DFT results

| Compound | Symmetry | Functional | Heat of formation [eV atom⁻¹] |
|---|---|---|---|
| hexagonal Pd6SiTe2 | #189 | DFT (PBE) | -0.42 |
| Ba2Ti2SiO8 | Pna21 | DFT (r2SCAN) | -3.30 |
| trigonal PbTl2Se2 | #164 | r2SCAN+rVV10 | -0.51 |
| hexagonal AlGaLa | #187 | DFT (LDA) | -0.59 |
| rhombohedral HfCdF6 | #148 | DFT (r2SCAN) | -3.49 |
| monoclinic WNbCsO6 | #9 | hybrid DFT (HSE06) | -2.46 |
| tetragonal FeTlOF2 | #123 | DFT (r2SCAN) | -1.93 |
| LuAgCdSe3 | Imm2 | DFT (PBEsol) | -0.88 |
| rhombohedral Nb2BiNaS4 | #166 | r2SCAN+rVV10 | -1.21 |
| Nb4BAs3 | R3m | DFT (r2SCAN) | -0.78 |
| MgNi2H3 | I4/mmm | DFT (r2SCAN) | -0.19 |
| hexagonal AlCoZr | #189 | DFT (r2SCAN) | -0.51 |